First-principles data

a-Si₃N₄ with 4.3 NH₂/nm² and 4.3 NH/nm², reaction [C3H4F3S]* + MoCl5 → Cl* + [C3H4F3S]MoCl4 at a full inhibitor layer of CF3C2H4SH (bound by CF3C2H4SH + NH2* → C3H4SF3* + NH3; 3.4 per nm²), supercell area of 1.16 nm² by optB88-vdW//r2SCAN+rVV10 (remark: not checked against measurements; its edge-sharing tetrahedra may be unusually reactive; one patch of a glass that a learned potential made; the separated products may be too high; the slab has a lower form) => overall reaction energy, separated reactants to separated products -0.22 eV
reaction cyclo[CCCHCHCH]* → CCHCHCHC* on Si-terminated ZrSi2(021) (axes c < a < b) by RPBE//rev-vdW-DF2 (remark: not checked against measurements) => ΔE_r (each adsorbed species calculated separately) 0.76 eV